r2SCAN+rVV10 predicts that monoclinic ordered Hf₀.₂₅Ti₀.₇₅Si (P2₁/m) (under biaxial strain of +3% in the (001) plane) has a near-Fermi-level density of states (DOS, window half-width ≈ 0.4 eV) of 0.394 states/eV per atom. GFN1-xTB (tight binding) predicts that orthorhombic B₃N₂P (Imm2) (+0.8% [100] uniaxial strain) has a calculated band gap of 3.33 eV. MS2 predicts that TiGeSi (F222) (remark: doubtful: it includes the strain energy of another functional's geometry) has an E_f of -0.46 eV atom⁻¹. DFT (r2SCAN) predicts that tetragonal PbAl₂ZrO₆ (I-42m) has a m_e* of 0.97 m₀. DFT-PBE gives orthorhombic PtAgCuIn (Pmmm) an E_f of -0.15 eV atom⁻¹. DFT-PBEsol gives orthorhombic Fe₄Co₃Ni (Pmm2) (under biaxial strain of -1% in the (010) plane) (remark: doubtful) a ΔE vs. the undeformed cell of 3.380 meV/atom. DFT-PBE gives rhombohedral Mn₂SnTiO₆ (R3) an E_f of -1.90 eV atom⁻¹. PBE+SOC predicts that AgAl (P-6m2) (-1% biaxial strain in the (0001) plane) has a near-Fermi-level density of states (DOS, window half-width ≈ 0.2 eV) of 0.231 states/eV per atom and an average Fermi velocity of 9.983 10⁵ m/s. DFT-PBE gives tetragonal Ti₂Ni₂In (P4₂/mnm) a mean atomic volume of 15.0 Å³/atom. DFT (LDA) gives hexagonal Hf₂NbMoN₄ (P-6m2) a near-Fermi-level density of states (DOS, window half-width ≈ 0.2 eV) of 0.428 states/eV per atom. DFT-PBE predicts that FeB2 (P6/mmm) has a net spin moment of 0.22 Bohr magnetons per atom. DFT-PBEsol predicts that monoclinic CrFeB₈ (P2/m) (+3% uniaxial deformation along [100], cell otherwise fixed) has a near-Fermi-level density of states (DOS, window half-width ≈ 0.2 eV) of 0.239 states/eV per atom, a ΔE vs. the undeformed cell of 10.12 meV/atom and a uniaxial stress (tension positive) of 14.73 GPa. DFT-PBEsol predicts that trigonal Ba₂TiVS₆ (P-3m1) (remark: doubtful) has a near-Fermi-level density of states (DOS, window half-width ≈ 0.2 eV) of 0.335 states/eV per atom. DFT-PBEsol predicts that rhombohedral ordered Sn₀.₁₂₅Ge₀.₈₇₅ (R3m) (under biaxial strain of +3% in the (0001) plane) has a relative change in the (0001) interplanar spacing of -1.293 %. DFT-PBEsol gives a two-dimensional crystal of PbMnCl₂I₂ (in-plane ε_xx = ε_yy = +2.4%) a harmonic average of the effective mass of holes over crystal directions of 2.009 m₀, a largest single-site spin moment (m_max) of 4.418 μB, a ΔE vs. the undeformed cell of 5.297 meV/atom and a mean in-plane 2D stress (positive = tensile) of 0.752 N/m. SevenNet-l3i5 (machine-learned potential) gives tetragonal CsBiZr₂O₆ (P4/mmm) a modulus of rigidity (Hill average) of 66.23 GPa, an isotropic Young's modulus in the Voigt–Reuss–Hill (VRH) scheme of 172.4 GPa, a C11 of 244.3 GPa, a C12 of 93.62 GPa, a C13 of 81.70 GPa and a C33 of 305.5 GPa.